According to LAK on r2SCAN geometries, an O atom (neighbours Ga at 1.84 Å (which has 4 O), Zn at 2.00 Å (4 O), In at 2.09 Å (4 O); 2.84 Å from the defect) at an O vacancy (charge +1; the missing O was bonded to 2 In and 1 Ga; nearest metals In at 1.7 Å, Ga at 1.9 Å, In at 2.3 Å, Ga at 3.7 Å and Ga at 3.7 Å) in non-crystalline InGaZnO4 (remark: a learned potential made the glass; this form is never the stable one in HSE06) has a s contribution to the local spin moment in the PAW sphere of 0.002 electrons and a p component of the local spin magnetization in the PAW sphere of 0.045 electrons. At the LAK on r2SCAN geometries level, an O atom (neighbours Ga at 1.85 Å (which has 4 O), Ga at 1.87 Å (4 O), Ga at 1.88 Å (3 O); 3.3 Å from the defect) at an O vacancy holding one H (charge 0; as H on metal; the missing O was bonded to 3 Ga; nearest metals Ga at 1.7 Å, Ga at 1.7 Å, Ga at 2.0 Å, Ga at 3.3 Å and Zn at 3.4 Å) in amorphous oxide of Ga and Zn in the atomic ratio 2:1 (remark: a learned potential made the glass; this form is never the stable one in HSE06) shows a s contribution to the local spin moment in the PAW sphere of 0.005 electrons and a p component of the local spin magnetization in the PAW sphere of 0.028 electrons. At the r²SCAN level, an In atom (neighbours O at 2.08, 2.15, 2.17, 2.17 and 2.25 Å; nearest metal Zn at 3.04 Å; 5.01 Å from the defect) at an O vacancy (charge +1; the missing O was bonded to 1 In and 2 Zn; nearest metals In at 2.0 Å, Zn at 2.5 Å, Zn at 2.9 Å, Zn at 2.9 Å and Zn at 3.0 Å) in amorphous In-Ga-Zn oxide (In:Ga:Zn = 1:3:6) (remark: a learned potential made the glass; it may ionize in a larger cell; this form is never the stable one in HSE06) shows a s contribution to the local spin moment in the PAW sphere of 0.009 electrons, a p component of the local spin magnetization in the PAW sphere of 0.005 electrons and a d-orbital spin population in the atom's PAW sphere of 0.002 electrons. According to r²SCAN, a Ga atom (neighbours O at 1.82, 1.88, 1.90 and 1.93 Å; H at 2.04 Å; nearest metal Ga at 2.87 Å; 2.04 Å from the defect) at interstitial H (charge 0; as H on metal; nearest metals Ga at 2.0 Å, Ga at 2.7 Å, Ga at 2.8 Å, Ga at 3.0 Å and Ga at 3.1 Å) in amorphous In-Ga oxide (In:Ga = 1:2) (remark: a learned potential made the glass; this form is never the stable one in HSE06) has a s contribution to the local spin moment in the PAW sphere of -0.006 electrons, a p component of the local spin magnetization in the PAW sphere of 0.005 electrons and a d-orbital spin population in the atom's PAW sphere of 0.019 electrons. At the HSE06 on r2SCAN geometries level, an In atom (neighbours O at 2.07, 2.12, 2.14, 2.19 and 2.33 Å; nearest metal Ga at 3.00 Å; 2.27 Å from the defect) at an O vacancy (charge +1; the missing O was bonded to 2 In and 2 Zn; nearest metals In at 1.9 Å, In at 2.3 Å, Zn at 2.3 Å, Zn at 2.4 Å and Zn at 3.4 Å) in amorphous indium gallium zinc oxide with an atomic ratio of In:Ga:Zn = 1:3:2 (remark: a learned potential made the glass; this form is never the stable one in HSE06) shows a s contribution to the local spin moment in the PAW sphere of 0.009 electrons, a p component of the local spin magnetization in the PAW sphere of 0.000 electrons and a d-orbital spin population in the atom's PAW sphere of 0.001 electrons. At the r²SCAN level, an In atom (neighbours O at 2.06, 2.08, 2.11 and 2.39 Å; nearest metal Ga at 2.97 Å; 5.2 Å from the defect) at an O vacancy holding one H (charge 0; as H on metal; the missing O was bonded to 3 Ga; nearest metals Ga at 1.8 Å, Ga at 1.8 Å, Ga at 2.4 Å, Ga at 3.4 Å and Ga at 3.5 Å) in amorphous oxide of In and Ga in the atomic ratio 1:5 (remark: a learned potential made the glass; this form is never the stable one in HSE06) shows a s contribution to the local spin moment in the PAW sphere of 0.058 electrons, a p component of the local spin magnetization in the PAW sphere of 0.053 electrons and a d-orbital spin population in the atom's PAW sphere of 0.011 electrons. According to r²SCAN, a Zn atom (neighbours O at 1.90, 1.99, 2.01 and 2.13 Å; H at 1.74 Å; nearest metal Zn at 2.96 Å; 1.74 Å from the defect) at interstitial H (charge 0; as H on metal; nearest metals Zn at 1.7 Å, Zn at 1.8 Å, Ga at 2.9 Å, Ga at 3.0 Å and In at 3.1 Å) in amorphous indium gallium zinc oxide with an atomic ratio of In:Ga:Zn = 1:4:1 (remark: a learned potential made the glass; the structure isn't a minimum in HSE06; this form is never the stable one in HSE06) has a s contribution to the local spin moment in the PAW sphere of -0.010 electrons, a p component of the local spin magnetization in the PAW sphere of 0.007 electrons and a d-orbital spin population in the atom's PAW sphere of 0.078 electrons. According to HSE06 on r2SCAN geometries, a Zn atom (neighbours O at 1.87, 1.90 and 2.03 Å; nearest metal In at 2.80 Å; 1.8 Å from the defect) at an O vacancy (charge +1; the missing O was bonded to 1 In and 2 Zn; nearest metals Zn at 1.8 Å, In at 2.0 Å, Zn at 2.3 Å, Zn at 3.4 Å and Zn at 3.5 Å) in amorphous oxide of In and Zn in the atomic ratio 1:1 (remark: a learned potential made the glass; this form is never the stable one in HSE06) has a s contribution to the local spin moment in the PAW sphere of 0.028 electrons, a p component of the local spin magnetization in the PAW sphere of 0.046 electrons and a d-orbital spin population in the atom's PAW sphere of 0.015 electrons. At the r²SCAN level, a Zn atom (neighbours O at 1.96, 1.97, 2.01 and 2.16 Å; nearest metal Zn at 2.86 Å; 5.07 Å from the defect) at an O vacancy holding two H (charge +1; as one H on metal and a hydroxyl; the missing O was bonded to 3 Ga; nearest metals Ga at 1.8 Å, Ga at 1.9 Å, Ga at 2.3 Å, Zn at 2.8 Å and Ga at 3.0 Å) in amorphous oxide of Ga and Zn in the atomic ratio 5:1 (remark: a learned potential made the glass; this form is never the stable one in HSE06) shows a s contribution to the local spin moment in the PAW sphere of 0.004 electrons, a p component of the local spin magnetization in the PAW sphere of 0.002 electrons and a d-orbital spin population in the atom's PAW sphere of 0.001 electrons. At the LAK on r2SCAN geometries level, an O atom (neighbours Zn at 1.96 Å (which has 4 O), Zn at 1.98 Å (4 O), Zn at 1.99 Å (4 O), In at 2.21 Å (4 O); 3.1 Å from the defect) at an O vacancy (charge +1; the missing O was bonded to 1 In and 3 Zn; nearest metals Zn at 2.0 Å, In at 2.0 Å, Zn at 2.3 Å, Zn at 2.4 Å and Zn at 3.6 Å) in amorphous oxide of In and Zn in the atomic ratio 1:5 (remark: a learned potential made the glass; this form is never the stable one in HSE06) shows a s contribution to the local spin moment in the PAW sphere of 0.004 electrons and a p component of the local spin magnetization in the PAW sphere of 0.046 electrons. According to HSE06 on r2SCAN geometries, an H atom (neighbours Zn at 1.67 Å (which has 4 O), In at 2.19 Å (5 O); nearest O at 2.17 and 2.40 Å) with the most spin in its sphere at interstitial H (charge 0; as H on metal; nearest metals Zn at 1.7 Å, In at 2.2 Å, Zn at 2.4 Å, Zn at 2.6 Å and Zn at 3.2 Å) in amorphous indium gallium zinc oxide with an atomic ratio of In:Ga:Zn = 1:1:2 (remark: a learned potential made the glass; the structure isn't a minimum in HSE06; this form is never the stable one in HSE06) has a s contribution to the local spin moment in the PAW sphere of 0.219 electrons. According to LAK on r2SCAN geometries, a Zn atom (neighbours O at 1.88, 1.94 and 1.94 Å; nearest metal Ga at 2.80 Å; 2.35 Å from the defect) at an O vacancy holding one H (charge 0; as H on metal; the missing O was bonded to 1 Ga and 3 Zn; nearest metals Zn at 1.7 Å, Zn at 2.0 Å, Ga at 2.2 Å, Zn at 2.3 Å and Ga at 3.3 Å) in amorphous oxide of Ga and Zn in the atomic ratio 1:1 (remark: a learned potential made the glass; this form is never the stable one in HSE06) has a s contribution to the local spin moment in the PAW sphere of 0.007 electrons, a p component of the local spin magnetization in the PAW sphere of 0.019 electrons and a d-orbital spin population in the atom's PAW sphere of 0.021 electrons.